Within LDA, Sn substituting for Mg in MgTiGa2 [P4/mmm] (1 in 8) (remark: doubtful: it includes the strain energy of another functional's geometry) is found to have a substitution energy of 0.70 eV.
Within MACE-MPA-0 (machine-learned potential), PtPd8Sn2 [Immm] is found to have a mean atomic volume of 16.9 Å3/atom.
Within GGA-PBEsol, Au5Cu2 [#15] is found to have a lowest ω_opt(Γ) (< 0 if imaginary) of 38.88 1/cm.
Within HSE, Cu3AgSi2S2Se4 [P1] is found to have a mixing energy relative to Cu2SiSSe2 and Ag2SiSSe2 in the Cmc21 structure of 7.170 meV atom⁻¹.
Within r²SCAN, the (10-10) surface of Mg3La3AuIn2 [P-62m] (19.9 Å film) is found to have a nearest-neighbor distance averaged over all atoms of 3.043 Å, a film thickness (nucleus to nucleus) of 18.78 Å and a shortest interatomic distance of 2.931 Å.
Within HSE, Au incorporated on the Nb sublattice in A15 Nb3Al (1 in 24) is found to have a DOS within ~0.4 eV of E_F of 0.744 states/eV per atom.
MnAu6Cd2 [#12] was studied in SOGGA (remark: not the ground state), where its DOS within ~0.4 eV of E_F equals 0.294 states/eV per atom, its spin polarization near E_F equals -3.74 % and its largest local spin magnetic moment μ_spin equals 3.939 μB.
Within r²SCAN, F incorporated on the S sublattice (4-fold site) in Mo3S4 [#148] (1 in 16) is found to have a substitution energy of -1.21 eV.
Within r²SCAN, La2PtGa [P21/m] is found to have a lattice parameter along the a axis of 6.145 Å, a b of 4.401 Å, a c-axis length of 8.515 Å, a mass per unit volume of 8.388 g/cc, a nearest-neighbor distance averaged over all atoms of 2.942 Å and a conventional unit cell angle β of 111.1 degrees.
Within r²SCAN, the GaSb (100) surface [#119] (13.6 Å film) is found to have an E_surf of 0.44 J m-2.
the TaVSi (100) surface [#129] (5.3 Å film) was studied in r²SCAN+SOC, where its DOS within ~0.2 eV of E_F equals 0.716 states/eV per atom.
Na2NiSe2 [Cmc21] was studied in PBEsol+DMFT, where its max. long-lived d moment (PM state) equals 0.022 μB and its maximum instantaneous local moment of a d shell equals 0.927 μB.
Fe2CoPtB2 [#42] was studied in PET-OMat-S (machine-learned potential) (remark: without LO-TO splitting), where its highest optical phonon frequency at Γ equals 501 1/cm.
Within BEEF-vdW, a neutral N interstitial defect in Ta2VPd9 [#123] (24-atom cell) (remark: not the ground state) is found to have a DOS within ~0.4 eV of E_F of 0.685 states/eV per atom, a spin polarization near E_F of 31.48 %, a total spin magnetic moment of the cell of 4.022 μB and a largest local spin magnetic moment μ_spin of 1.761 μB.
FeAsO4 [#31] was studied in TASK (remark: not the ground state), where its net magnetic moment μ equals 0.83 μ_B/atom.
Within r²SCAN, the (100) surface of Fe5Co4Ge [C2/m] (23.0 Å film) is found to have a DOS within ~0.2 eV of E_F of 0.378 states/eV per atom, a spin polarization near E_F of -22.14 % and a largest local spin magnetic moment μ_spin of 3.176 μB.